Simulation summary

Formula & Symmetry & Method & Average distance d$_{avg}$ from F to the 2 nearest atoms [Å] & Average distance d$_{avg}$ from H to the 2 nearest atoms [Å] \\
\hline
GaLiCs$_2$H$_4$F$_2$ & C2/m & GGA-PBEsol & 2.010 & 1.876 \\